Simulation summary

Ru5Cu2Al7 (space group P4/mmm), germanium substitutional on aluminum (site 2 of 4), 14.3% Ge substitution / WC / density of states within about 0.4 eV of the Fermi level: 0.436 states/eV per atom
W2CSi (space group P63/mmc) / DFT (r2SCAN) / density of states within about 0.4 eV of the Fermi level: 0.487 states/eV per atom
LaY3P4 (space group I4/mmm), neutral Y vacancy (site 2 of 2), 32-atom cell / vdW-DF-C09 / density of states within about 0.4 eV of the Fermi level: 0.337 states/eV per atom
Si2CGe (space group P6_3mc), gallium substitutional on silicon (3-fold site), 6.25% Ga substitution / RPBE / density of states within about 0.4 eV of the Fermi level: 0.154 states/eV per atom
CuAl2-type AgIn2, neutral missing silver atom, supercell of 24 atoms / DFT (r2SCAN) / density of states within about 0.4 eV of the Fermi level: 0.417 states/eV per atom
SrNb3O6 (space group R3m), Y substituting for Sr, 1 in 7 / DFT-PBEsol / density of states within about 0.4 eV of the Fermi level: 0.438 states/eV per atom
ordered Zr0.5Ti0.5N (space group P2/m), hafnium substitutional on zirconium (site 3 of 3), 12.5% Hf substitution / RPBE / density of states within about 0.4 eV of the Fermi level: 0.369 states/eV per atom
D022 niobium trialuminide, hafnium substitutional on niobium, substituted fraction x = 1/9 / DFT-PBE / density of states within about 0.4 eV of the Fermi level: 0.187 states/eV per atom
SnSiGe2 (space group Pm), neutral Si interstitial, 24-atom cell / PW91 / density of states within about 0.4 eV of the Fermi level: 0.159 states/eV per atom
InAlAsSb (space group R3m), phosphorus substitutional on arsenic, substituted fraction x = 1/7 / DFT (r2SCAN) / density of states within about 0.4 eV of the Fermi level: 0.035 states/eV per atom
Hf2CN (space group R-3m), Zr substituting for Hf (next to 6 C), under -0.5% of biaxial strain in the (0001) plane ({111} on the underlying cubic axes), 25% Zr / LAK / density of states within about 0.4 eV of the Fermi level: 0.220 states/eV per atom
InNa3O2 (space group Pmmm), cadmium substitutional on indium, substituted fraction x = 1/4 / DFT-PBE / density of states within about 0.4 eV of the Fermi level: 0.216 states/eV per atom
YScB4 (space group Pmmm) / DFT (LDA) / density of states within about 0.4 eV of the Fermi level: 0.332 states/eV per atom
SrPd2As2 (space group I4/mmm), silver substitutional on palladium, 25% Ag substitution / WC / density of states within about 0.4 eV of the Fermi level: 0.353 states/eV per atom
IrPt2PdSi4 (space group Pm) / DFT-PBEsol / density of states within about 0.4 eV of the Fermi level: 0.245 states/eV per atom
Au (space group Cmcm), under +0.8% of biaxial strain in the (11-20) plane / WC+SOC (remark: doubtful) / density of states within about 0.4 eV of the Fermi level: 0.317 states/eV per atom
CoNiSi2 (space group P2_1), neutral nickel-on-cobalt antisite defect, supercell of 32 atoms / DFT (r2SCAN) / density of states within about 0.4 eV of the Fermi level: 0.337 states/eV per atom
NbW3SeS3Te4 (space group Pm) / optB88-vdW (remark: doubtful) / density of states within about 0.4 eV of the Fermi level: 0.297 states/eV per atom
Nb2STeSe2, sheet / DFT-PBEsol / density of states within about 0.4 eV of the Fermi level: 0.679 states/eV per atom / energy of mixing from Nb2SSe3 and Nb2STe3 as such sheets: -2.965 meV/atom
LaY (space group R3m), neutral La vacancy (site 2 of 3), 24-atom cell / DFT-PBE / density of states within about 0.4 eV of the Fermi level: 1.641 states/eV per atom
Pd3Sb4 (space group C2/m) / DFT-PBE / density of states within about 0.4 eV of the Fermi level: 0.446 states/eV per atom
Sc2Pd3Al3 (space group P-4m2), neutral aluminum-on-palladium antisite defect (next to 6 Al, 2 Pd and 4 Sc), supercell of 32 atoms / DFT-PBEsol / density of states within about 0.4 eV of the Fermi level: 0.658 states/eV per atom
Zr6CN5 (space group Cmmm), oxygen substitutional on nitrogen (site 3 of 3), 10% O substitution / WC / density of states within about 0.4 eV of the Fermi level: 0.316 states/eV per atom
MgOsO3 (space group R-3c) / DFT-PBEsol / density of states within about 0.4 eV of the Fermi level: 0.571 states/eV per atom
beta-AgMgSb / revPBE / density of states within about 0.4 eV of the Fermi level: 0.297 states/eV per atom
PdPt5GeSi5 (space group P4mm), neutral missing silicon atom (site 3 of 5), supercell of 48 atoms / DFT-PBE / density of states within about 0.4 eV of the Fermi level: 0.165 states/eV per atom
WReO6 (space group P4/mmm) / DFT-PBEsol (remark: doubtful) / density of states within about 0.4 eV of the Fermi level: 0.170 states/eV per atom
HfTi2N3 (space group P2/m), carbon substitutional on nitrogen (site 2 of 4), 8.33% C substitution / DFT (r2SCAN) / density of states within about 0.4 eV of the Fermi level: 0.383 states/eV per atom
HfZrTiN3 (space group P3m1), arsenic substitutional on nitrogen (next to 3 Hf and 3 Zr), substituted fraction x = 1/12 / SCAN / density of states within about 0.4 eV of the Fermi level: 0.367 states/eV per atom
NiFe (space group C2), cobalt substitutional on iron (site 2 of 3), 16.7% Co substitution / optB86b-vdW / density of states within about 0.4 eV of the Fermi level: 1.049 states/eV per atom / spin polarisation near the Fermi level: -44.60 % / net spin moment of the cell: 18.05 μB / largest spin moment on one atom: 2.580 μB
ordered Hf0.25Ti0.75N (space group R-3m), oxygen substitutional on nitrogen (next to 3 Hf and 3 Ti), substituted fraction x = 1/16 / DFT (r2SCAN) / density of states within about 0.4 eV of the Fermi level: 0.385 states/eV per atom
GaSbTe3 (space group R3m), lead substitutional on gallium, 14.3% Pb substitution / rev-vdW-DF2 / density of states within about 0.4 eV of the Fermi level: 0.396 states/eV per atom